Computed values

Task: estimate the r²SCAN+U shifted to the HSE06 gap result for monoclinic FeTlRb2F6 (#14).
Answer: static index of refraction (electronic only) 1.60, electronic part of the relative permittivity (εel) 2.55, real part of the complex refractive index at 589 nm 1.62, optical birefringence (λ → ∞) 0.001, refractive-index anisotropy at 589 nm 0.001 and Abbe number (νd) 33

Q: What does r²SCAN+U+rVV10 give for monoclinic NiN6H12O4 (#12)?
A: The nickel electric field gradient (Vzz) is 4.33 ×10²¹ V/m², the EFG asymmetry parameter η at the Ni site is 0.04, the modulus of the nickel nuclear quadrupole coupling e²Qq/h is 17.0 MHz and the position of the highest-frequency peak in the nickel NQR spectrum is 8.48 MHz.

Q: What does r²SCAN+rVV10 give for monoclinic NbTa2Se2S4 (#8)?
A: The DOS at EF is 0.22 per eV per atom.

Q: What does r²SCAN+U give for Mg6CrVO8 (P4/mmm)?
A: The Cr 3d PDOS at EF (states/eV/Cr atom) is 0.52, the V 3d PDOS at EF (states/eV/V atom) is 0.024 and the O 2p PDOS at EF (states/eV/O atom) is 0.015.

Task: estimate the r2SCAN result for trigonal PtGdSbO6 (#149).
Answer: E_f -1.93 eV/atom

Q: What does r²SCAN+U give for Ba5Mn3O12Cl (P63/m)?
A: The m*_DOS (electrons) is 4.5 mₑ, the effective density of states in the conduction band at room temperature is 2.4e+20 cm^-3, the energy distance to the next-lowest conduction band with the same spin orientation is 0.01 eV, the energy distance to the bottom of the conduction band of opposite spin is 0.05 eV, the effective mass of holes is 9.0 mₑ and the hole DOS effective mass is 6.2 mₑ.

Q: What does r2SCAN give for trigonal Al2EuGe2 (#164)?
A: The plasma energy is 2.17 eV, the square root of the mean-square Fermi velocity is 3.99 ×10⁵ m/s, the ρ0λ product is 47.8 ×10⁻¹⁶ Ω m², the smallest principal plasma frequency is 1.34 eV, the plasma frequency along the direction where it is highest is 2.48 eV and the best-axis ρλ is 39.0 ×10⁻¹⁶ Ω m².

Q: What does r²SCAN+U+rVV10 give for tetragonal In3MnBr5 (#140)?
A: The NN Mn–Br separation is 2.51 Å and the NN In–Br separation is 3.16 Å.